According to PBEsol on HSE06 geometries, Nb on Si's site in zinc-blende SiGe (space group F-43m) (an ordered alloy, charge -1, spin 1, about Td symmetry, nucleus: Nb with 4 Ge at 2.53 Å, part of the defect and with the most spin) has a net spin within the atom's Voronoi cell of 1.316 electrons. According to r²SCAN on HSE06 geometries, Re at the Si position (Re_Si) in 4H-SiC (space group P6_3mc, no. 186) (4H polytype, charge 0, spin 1/2, on the hexagonal site of Si, about Cs symmetry, nucleus: Si with 4 C at 1.88 to 1.89 Å, 3.13 Å from the atom with the most spin) (remark: a mean over unlike nuclei or directions) has a net spin within the atom's Voronoi cell of 0.018 electrons. At the DD-PBE0 on HSE06 geometries level, an Al–La defect pair (Al_Hf–La_Zr) in HfZrO4 (space group Pc, no. 7) (polar orthorhombic phase, Hf and Zr in alternate (001) planes, charge -1, spin 1/2, about C1 symmetry, nucleus: Hf with 7 O at 2.02 to 2.35 Å, 3.65 Å from the atom with the most spin) (remark: this charge is never the stable one) shows a net spin within the atom's Voronoi cell of -0.001 electrons. At the r²SCAN on HSE06 geometries level, a Ti–H defect pair (Ti_Ga–H_i) in β-Ga2O3 (space group C2/m, no. 12) (charge +1, spin 1/2, on the Ga site with 6 O at a mean 2.00 Å, about C1 symmetry, nucleus: Ga with 4 O at 1.83 to 1.86 Å, 3.33 Å from the atom with the most spin) shows a net spin within the atom's Voronoi cell of 0.003 electrons.